Simulation summary

DFT-HSE06 gives In$_{3}$Rh$_{2}$ (P$\bar{3}$m1) (pressure: 8 GPa) a lowest zone-centre optic mode frequency (negative when imaginary) of 115.7 1/cm.

DFT-PBEsol predicts that Al$_{3}$Cu$_{2}$Ti$_{3}$ (P3m1) has a lowest zone-centre optic mode frequency (negative when imaginary) of 98.67 1/cm.

GFN1-xTB (tight binding) gives rock salt InP (-2.25% [111] uniaxial strain, lateral dimensions fixed) a lowest zone-centre optic mode frequency (negative when imaginary) of 247.8 1/cm.

DFT-r2SCAN predicts that MoPtAl2 (P4/mmm) has a lowest zone-centre optic mode frequency (negative when imaginary) of 113.1 1/cm.

DFT-r2SCAN gives LaPbO2Br (I4mm) (+2% biaxial strain in the (001) plane) a lowest zone-centre optic mode frequency (negative when imaginary) of 57.50 1/cm, an average ε$_{∞}$ of 4.547, a polarization-averaged long-wavelength refractive index of 2.132 and a birefringence Δn (n$_{e}$ − n$_{o}$) of -0.129.

SevenNet-l3i5 (machine-learned potential) gives Zn$_{2}$KBO$_{3}$Cl$_{2}$ (R32) ((0001) biaxial strain, ε = -0.75%) a lowest zone-centre optic mode frequency (negative when imaginary) of 38.55 1/cm.

r2SCAN+D4 gives BiLi$_{2}$CsBr$_{6}$ (R$\bar{3}$) a lowest zone-centre optic mode frequency (negative when imaginary) of 31.18 1/cm, an average ε$_{∞}$ of 3.069, a polarization-averaged long-wavelength refractive index of 1.752 and a birefringence Δn (n$_{e}$ − n$_{o}$) of -0.189.

DFT-HSE06 gives Sr$_{4}$SSe$_{3}$ (P4/mmm) a lowest zone-centre optic mode frequency (negative when imaginary) of 51.84 1/cm.